Calculated properties

We ran derived from HSE06, and from the study of self-trapping (r2SCAN, with the carrier's self-interaction removed), with any spin-orbit correction on monoclinic SnWO₄ (stannous tungstate) in P2₁/c and found that its calculated band gap (including any spin-orbit correction) minus the self-trapped electron level depth is 1.73 eV.